r2SCAN+D3(BJ)+SOC predicts that a neutral vacant aluminum site in AlGa<sub>2</sub>Hf<sub>2</sub> in P4/mbm (40-atom simulation cell, with respect to the elemental phases) (remark: doubtful: it includes the strain energy of another functional's geometry) has a formation energy E<sub>f</sub> of 2.13 eV.
DFT-r2SCAN predicts that a neutral Sb vacancy (site 1 of 2) in Pd12CuSb3 in P4/mmm (32-atom cell, from the pure elements) has a formation energy E<sub>f</sub> of 2.78 eV.
DFT-r2SCAN predicts that a neutral vacant scandium site (next to 2 O, 1 P and 3 S) in Sc<sub>6</sub>P<sub>2</sub>S<sub>3</sub>O in P-1 (36-atom simulation cell, with respect to the elemental phases) has a formation energy E<sub>f</sub> of 1.05 eV.
r2SCAN+SOC gives a neutral vacant cadmium site (site 1 of 2) in Zn<sub>5</sub>Cd<sub>2</sub>Te<sub>7</sub> in R3m (42-atom simulation cell, with respect to the elemental phases) (remark: doubtful: it includes the strain energy of another functional's geometry) a formation energy E<sub>f</sub> of 2.20 eV.
DFT-HSE06 gives a neutral vacant nitrogen site in spinel SnGe<sub>2</sub>N<sub>4</sub> (28-atom simulation cell, with respect to the elemental phases) (remark: doubtful: it includes the strain energy of another functional's geometry) a formation energy E<sub>f</sub> of 2.19 eV.
vdW-DF-cx gives a neutral gold-on-lanthanum antisite in AuCuLaGe<sub>2</sub> in I-4m2 (25-atom simulation cell, with respect to the elemental phases) (remark: doubtful: it includes the strain energy of another functional's geometry) a formation energy E<sub>f</sub> of 4.91 eV.
PET-OMAD-S (machine-learned potential) gives a neutral vacant iridium site (next to 12 Ir) in PtIr<sub>7</sub> in Fm-3m (Ir-rich limit, 32-atom supercell) a formation energy E<sub>f</sub> of 2.06 eV.
DFT-r2SCAN gives a neutral vacant germanium site (site 1 of 3) in γ-PbGe<sub>4</sub>O<sub>9</sub> (28-atom simulation cell, with respect to the elemental phases) (remark: doubtful) a formation energy E<sub>f</sub> of 12.18 eV.
DFT-r2SCAN predicts that a neutral vacant cobalt site (next to 4 Co, 1 Ir and 7 Ni) in Ni<sub>5</sub>Co<sub>6</sub>Ir in Cmmm (36-atom simulation cell, with respect to the elemental phases) has a formation energy E<sub>f</sub> of 1.74 eV.
DFT-HSE06 gives a neutral F vacancy in K2AgCuF6 in I4/mmm (30-atom cell, from the pure elements) (remark: doubtful: it includes the strain energy of another functional's geometry) a formation energy E<sub>f</sub> of 1.48 eV.
DFT (LDA) gives a neutral vacant silver site in TiInAg<sub>3</sub>Se<sub>4</sub> in P-43m (36-atom simulation cell, with respect to the elemental phases) (remark: doubtful: it includes the strain energy of another functional's geometry) a formation energy E<sub>f</sub> of 0.91 eV.
SevenNet-0 (machine-learned potential) gives a neutral vacant phosphorus site in skutterudite Ru<sub>4</sub>TbP<sub>12</sub> (34-atom simulation cell, with respect to the elemental phases) a formation energy E<sub>f</sub> of 1.25 eV.
PET-OMAD-S (machine-learned potential) predicts that a neutral vacant titanium site in TaTi<sub>4</sub>Ge<sub>3</sub> in I4/mcm (32-atom simulation cell, with respect to the elemental phases) has a formation energy E<sub>f</sub> of 2.51 eV.
TM predicts that a neutral titanium-on-zinc antisite in AlZnTi<sub>2</sub> in P4/mmm (32-atom simulation cell, with respect to the elemental phases) (remark: doubtful: it includes the strain energy of another functional's geometry) has a formation energy E<sub>f</sub> of 0.91 eV.
mBEEF gives a neutral hydrogen interstitial in Ni<sub>7</sub>Ir<sub>3</sub> in C2/m (Ir-rich limit, 30-atom supercell) (remark: doubtful: it includes the strain energy of another functional's geometry) a formation energy E<sub>f</sub> of 0.35 eV.
DFT-r2SCAN gives a neutral aluminum-on-gallium antisite in Al<sub>3</sub>GaP<sub>2</sub>As<sub>2</sub> in P-4m2 (32-atom simulation cell, with respect to the elemental phases) a formation energy E<sub>f</sub> of -0.47 eV.
optB88-vdW predicts that a neutral Ti vacancy (site 2 of 2) in Ti3VO8 in Immm (36-atom cell, from the pure elements) (remark: doubtful: it includes the strain energy of another functional's geometry) has a formation energy E<sub>f</sub> of 9.16 eV.
DFT-HSE06 gives a neutral vacant tin site (site 2 of 4) in Sn<sub>4</sub>Ge<sub>2</sub>STe<sub>5</sub> in P3m1 (36-atom simulation cell, with respect to the elemental phases) (remark: doubtful: it includes the strain energy of another functional's geometry) a formation energy E<sub>f</sub> of 0.95 eV.
N12 predicts that a neutral selenium-on-sulfur antisite (site 2 of 5) in W<sub>3</sub>TaS<sub>5</sub>Se<sub>3</sub> in P1 (24-atom simulation cell, with respect to the elemental phases) (remark: doubtful: it includes the strain energy of another functional's geometry) has a formation energy E<sub>f</sub> of 0.38 eV.
r2SCAN+rVV10 gives a neutral vacant selenium site in Pb<sub>4</sub>SeTe<sub>3</sub> in C2/m (48-atom simulation cell, with respect to the elemental phases) (remark: doubtful: it includes the strain energy of another functional's geometry) a formation energy E<sub>f</sub> of 2.74 eV.
DFT-HSE06 gives a neutral lanthanum-on-magnesium antisite in YLa<sub>2</sub>MgO in P4/mmm (40-atom simulation cell, with respect to the elemental phases) (remark: doubtful: it includes the strain energy of another functional's geometry) a formation energy E<sub>f</sub> of 0.97 eV.
DFT-r2SCAN predicts that a neutral boron interstitial in Hf<sub>5</sub>Te<sub>8</sub> in C2/m (Hf-rich limit, 26-atom supercell) has a formation energy E<sub>f</sub> of 2.29 eV.
DFT-r2SCAN gives a neutral Mg vacancy in SrMgZnGe2 in I-4m2 (25-atom cell, from the pure elements) a formation energy E<sub>f</sub> of 0.87 eV.
PET-MAD-S 1.6 (machine-learned potential) predicts that a neutral vacant scandium site in Sn<sub>3</sub>Pt<sub>2</sub>Sc<sub>3</sub> in P31m (24-atom simulation cell, with respect to the elemental phases) has a formation energy E<sub>f</sub> of 2.81 eV.
DFT-r2SCAN predicts that a neutral vacant germanium site (6-fold site) in Ga<sub>6</sub>Ge<sub>5</sub> in R-3c (Ga-rich limit, 44-atom supercell) has a formation energy E<sub>f</sub> of 1.51 eV.
DFT-HSE06 predicts that a neutral vacant calcium site in InAgAuCa in F-43m (32-atom simulation cell, with respect to the elemental phases) (remark: doubtful: it includes the strain energy of another functional's geometry) has a formation energy E<sub>f</sub> of 0.63 eV.
r2SCAN+D3(BJ) predicts that a neutral vacant tellurium site (6-fold site) in BiSb<sub>2</sub>Te<sub>4</sub> in R-3m (28-atom simulation cell, with respect to the elemental phases) has a formation energy E<sub>f</sub> of -0.15 eV.
DFT-PBEsol gives a neutral nickel-on-copper antisite in Cu<sub>3</sub>Ni<sub>3</sub>Ti<sub>2</sub> in R32 (32-atom simulation cell, with respect to the elemental phases) a formation energy E<sub>f</sub> of -0.22 eV.
MACE-MPA-0 (machine-learned potential) gives a neutral vacant indium site (site 4 of 5) in AlIn<sub>5</sub>As<sub>6</sub> in P3m1 (36-atom simulation cell, with respect to the elemental phases) a formation energy E<sub>f</sub> of 2.29 eV.
DFT-PBEsol gives a neutral vacant tellurium site (site 3 of 6) in Hg<sub>3</sub>Cd<sub>4</sub>SeTe<sub>6</sub> in P1 (28-atom simulation cell, with respect to the elemental phases) a formation energy E<sub>f</sub> of 1.78 eV.
MACE-MPA-0 (machine-learned potential) gives a neutral hafnium-on-platinum antisite in SnPtHf<sub>6</sub> in Pm-3 (32-atom simulation cell, with respect to the elemental phases) a formation energy E<sub>f</sub> of 2.68 eV.
PET-OMat-S (machine-learned potential) gives a neutral phosphorus-on-arsenic antisite in La<sub>6</sub>P<sub>3</sub>As<sub>2</sub>Bi in C2/m (36-atom simulation cell, with respect to the elemental phases) a formation energy E<sub>f</sub> of 0.00 eV.